DFT results

[r2SCAN] Rb3LiCd2H8 [P-3m1]: CBM effective mass = 0.55 m_e
[r2SCAN] Sr(NO3)2 [Fdd2]: CBM effective mass = 4.80 m_e
[r²SCAN+rVV10] CsNiPS4 [I4/mcm]: CBM effective mass = 1.20 m_e
[r²SCAN+rVV10] LaHIBr [R3m]: CBM effective mass = 2.20 m_e
[r2SCAN] LuAgSe2 [P212121]: CBM effective mass = 0.80 m_e
[r2SCAN] K3BiTa2O9 [P-3m1]: CBM effective mass = 0.49 m_e
[r²SCAN+rVV10] Cs2RbTl3Br6 [C2/m]: CBM effective mass = 0.48 m_e
[r2SCAN] alpha-LiAlH4 [P21/c]: CBM effective mass = 0.64 m_e
[r²SCAN+rVV10] BaYAgSe2S [Cmcm]: CBM effective mass = 0.62 m_e
[r²SCAN+U] Cr3B7O13I boracite: CBM effective mass = 29.00 m_e
[r2SCAN] Tb2O2(CO3) [Cmcm]: CBM effective mass = 1.10 m_e
[r²SCAN+U] CoPuO4(OH)2 [P-1]: CBM effective mass = 3.80 m_e
[r²SCAN+rVV10] RbKSn2Br6 [R3]: CBM effective mass = 1.00 m_e
[r2SCAN] Ru2O3F3 [R-3]: CBM effective mass = 1.10 m_e
[r²SCAN+rVV10] C8H8BrNO2 [P21]: CBM effective mass = 5.00 m_e
[r²SCAN+U] CaMoF6 [R-3]: CBM effective mass = 19.00 m_e
[r²SCAN+rVV10] Rb3Pb2NpS6 [C2/m]: CBM effective mass = 13.00 m_e
[r²SCAN+rVV10] C7H16ClNO4 [P21]: CBM effective mass = 1.70 m_e
[r2SCAN] Sr2PtSnO6 [P21/c]: CBM effective mass = 0.99 m_e
[r2SCAN] YBi3Mo2O12 [C2/c]: CBM effective mass = 3.10 m_e
[r²SCAN+rVV10] Sr5Te4Se [I4/mmm]: CBM effective mass = 0.37 m_e
[r2SCAN] NaYF4 [P4/mmm]: CBM effective mass = 0.75 m_e
[r²SCAN+rVV10] C9H10N4O3 [P-1]: CBM effective mass = 4.30 m_e
[r²SCAN+rVV10] NaBaScCl6 [P-31c]: CBM effective mass = 19.00 m_e
[r²SCAN+rVV10] Ga4SnSb2Te [I-42m]: CBM effective mass = 0.04 m_e
[r²SCAN+U] FeRuO4 [I41md]: CBM effective mass = 2.40 m_e
[r²SCAN+rVV10] Ga2HfBr4Cl2 [C2/m]: CBM effective mass = 1.10 m_e
[r2SCAN] PbBeGeO4 [Cm]: CBM effective mass = 1.40 m_e
[r2SCAN] Ba3Ti4Nb4O21 [C2/c]: CBM effective mass = 0.81 m_e
[r2SCAN] Sr2AgCuS2F2 [P-4m2]: CBM effective mass = 0.40 m_e
[r2SCAN] NaCuZrSe2S [C2/m]: CBM effective mass = 0.83 m_e
[r²SCAN+rVV10] Ba4P2S [Fd-3m]: CBM effective mass = 0.51 m_e